Q: What does DFT-r2SCAN give for ordered Ga2Te2.5S0.5 [Cm, #8]?
A: The CBM effective mass is 0.33 m_0.

Q: What does DFT-HSE06 give for TaBiO5 [P4/n, #85]?
A: The CBM effective mass is 0.48 m_0.